According to rev-vdW-DF2, YLuZrP₃ in #63 has a mean density of states in a window of roughly ±0.4 eV centred on EF of 0.274 states/eV per atom.

At the MACE-MPA-0 (machine-learned potential) level, Pd₅Sn in #155 (remark: without LO-TO splitting) shows a highest Γ-point phonon frequency of 189 cm-1.

At the PBEsol level, BaAuAgGe2 in I-4m2 shows a formation enthalpy of -0.47 eV atom⁻¹.

At the PBEsol level, In₂S₂Te in #109 shows a formation enthalpy of -0.46 eV atom⁻¹.

In the lab, SrMoO4 (I41/a) shows a density of 4.662 g/cm³ (298 K). According to r²SCAN, strontium molybdate (SrMoO₄) in #15 has a density of 4.716 g cm⁻³, a mean nearest-neighbour (NN) spacing of 1.918 Å, a unit-cell edge length a of 11.92 Å, a unit-cell edge length b of 5.783 Å, a unit cell dimension c of 5.783 Å and a lattice parameter β (conventional cell) of 119.0 deg.

At the WC level, LaPtSb in #186 shows a mean density of states in a window of roughly ±0.2 eV centred on EF of 0.337 states/eV per atom.

At the HSE06 level, Rh₃Ge₂ in #164 shows a lowest ω_opt(Γ) (< 0 if imaginary) of 140.6 cm-1.

At the r2SCAN+rVV10 level, LaYMo₂N₆ in #38 (remark: doubtful: it includes the strain energy of another functional's geometry) shows a formation enthalpy of -1.17 eV atom⁻¹.

At the AM05 level, In₄BAs₄Sb in #160 (remark: doubtful: it includes the strain energy of another functional's geometry) shows a formation enthalpy of 0.00 eV atom⁻¹.

According to HSE06, Cr₄Zn in #87 has a computed Eg of 0.00 eV.

At the HSE06 level, TaTiNb₄Si₄ in #83 shows a mean density of states in a window of roughly ±0.2 eV centred on EF of 0.399 states/eV per atom.

At the vdW-DF level, Cu₂CdSiO₄ in #12 shows a computed Eg of 0.63 eV.